monoclinic BiCuSrSe3 (010) surface (#11), thickness t = 4.1 Å
functional: optB88-vdW
remark: doubtful: it includes the strain energy of another functional's geometry
surface formation energy: 0.54 J m-2

Ca4Au2Ge (R-3m), (10-11) surface, 4.3 Å film
functional: DFT-PBEsol
surface formation energy: 0.76 J m-2

orthorhombic InSc2Y3N6 (010) surface (#65), thickness t = 7.1 Å
functional: DFT-PBEsol
surface formation energy: 1.16 J m-2

monoclinic Au2Ba8P (001) surface (#12), thickness t = 14.8 Å
functional: DFT-HSE06
remark: doubtful: it includes the strain energy of another functional's geometry
surface formation energy: 0.32 J m-2

orthorhombic ZrO2 (zirconium(IV) oxide) (#29), (110) facet, thickness t = 3.6 Å
functional: DFT-HSE06
surface formation energy: 1.10 J m-2
experimental value: ZrO2 (monoclinic, P21/c): mean surface energy 2.9 J/m² (surface enthalpy, hydrated surface, averaged over facets, calorimetry on nanoparticles)

tetragonal AgCaSr (100) surface (#107), thickness t = 5.7 Å
functional: SevenNet-0 (machine-learned potential)
surface formation energy: 0.40 J m-2

cubic BiAuAs (001) surface (#198), thickness t = 6.6 Å
functional: PET-MAD-S 1.6 (machine-learned potential)
surface formation energy: 0.48 J m-2

monoclinic AuPtCa4 (001) surface (#15), thickness t = 5.5 Å
functional: WC
remark: doubtful: it includes the strain energy of another functional's geometry
surface formation energy: 0.85 J m-2

monoclinic BiSr4Br5 (100) surface (#12), thickness t = 9.2 Å
functional: PET-OMat-S (machine-learned potential)
surface formation energy: 0.12 J m-2

trigonal SnCdPbS3 (11-20) surface (#156), thickness t = 4.0 Å
functional: PET-OMat-S (machine-learned potential)
surface formation energy: 0.09 J m-2

GdHg (Pm-3m), (110) surface, 15.7 Å film
functional: DFT-HSE06
remark: doubtful: it includes the strain energy of another functional's geometry
surface formation energy: 0.91 J m-2

D019 Ir3W (10-10) surface, thickness t = 19.0 Å
functional: TM
remark: doubtful: it includes the strain energy of another functional's geometry
surface formation energy: 3.65 J m-2

tetragonal AlCoTa4 (101) surface (#124), thickness t = 7.8 Å
functional: DFT-r2SCAN
surface formation energy: 2.80 J m-2

hexagonal In5PtY3 (10-10) surface (#189), thickness t = 19.2 Å
functional: r²SCAN+SOC
remark: doubtful: it includes the strain energy of another functional's geometry
surface formation energy: 1.04 J m-2

orthorhombic Cu2Co5 (100) surface (#71), thickness t = 4.9 Å
functional: EAM (force field)
surface formation energy: 2.12 J m-2

cubic PtCaP (110) surface (#198), thickness t = 8.7 Å
functional: DFT-HSE06
remark: doubtful: it includes the strain energy of another functional's geometry
surface formation energy: 0.95 J m-2

rhombohedral In2O3 (diindium trioxide) (#148), (11-20) facet, thickness t = 11.1 Å
functional: DFT (LDA)
remark: doubtful: it includes the strain energy of another functional's geometry
surface formation energy: 1.44 J m-2

CaMgAuIn (C2/m), (110) surface, 12.4 Å film
functional: DFT-r2SCAN
surface formation energy: 0.98 J m-2

orthorhombic Ti2HfN (100) surface (#65), thickness t = 9.1 Å
functional: DFT-r2SCAN
surface formation energy: 2.06 J m-2

MgIn2Ga2 (P4/mbm), (100) surface, 3.6 Å film
functional: WC
remark: doubtful: it includes the strain energy of another functional's geometry
surface formation energy: 0.76 J m-2

tetragonal CoLaGeN (100) surface (#129), thickness t = 3.8 Å
functional: DFT-HSE06
remark: doubtful: it includes the strain energy of another functional's geometry
surface formation energy: 0.95 J m-2

TaMo (Pmmm), (001) surface, 11.4 Å film
functional: DFT-PBEsol
surface formation energy: 2.84 J m-2

hexagonal BaIrO3 (barium iridium trioxide) (#186), (10-10) facet, thickness t = 9.9 Å
functional: HISS
remark: doubtful: it includes the strain energy of another functional's geometry
surface formation energy: 0.50 J m-2

In3As2Sb (Cmc21), (110) surface, 8.6 Å film
functional: SevenNet-0+D3(BJ) (machine-learned potential)
surface formation energy: 0.53 J m-2

monoclinic Cu2AgLa8 (010) surface (#12), thickness t = 7.7 Å
functional: DFT-r2SCAN
surface formation energy: 0.82 J m-2

orthorhombic AgRbO2 (100) surface (#63), thickness t = 4.6 Å
functional: DFT-HSE06
surface formation energy: 0.14 J m-2

trigonal AlCoRhRu (11-20) surface (#156), thickness t = 4.1 Å
functional: DFT-HSE06
remark: doubtful: it includes the strain energy of another functional's geometry
surface formation energy: 2.06 J m-2

hexagonal SnPd2Sc (10-10) surface (#194), thickness t = 11.6 Å
functional: PET-MAD-S 1.6 (machine-learned potential)
surface formation energy: 1.65 J m-2

cubic Li2PtH6 (lithium hexahydridoplatinate(IV)) (#225), (111) facet, thickness t = 3.8 Å
functional: PET-OMat-S (machine-learned potential)
surface formation energy: 0.10 J m-2

orthorhombic CrMo4W4 (010) surface (#69), thickness t = 4.7 Å
functional: DFT-HSE06
remark: doubtful: it includes the strain energy of another functional's geometry
surface formation energy: 3.77 J m-2

monoclinic TaCoBaO5 (110) surface (#15), thickness t = 10.6 Å
functional: DFT-HSE06
surface formation energy: 0.63 J m-2

Tl2HgSnTe4 (I-42m), (100) surface, 8.4 Å film
functional: DFT-PBEsol
surface formation energy: 0.20 J m-2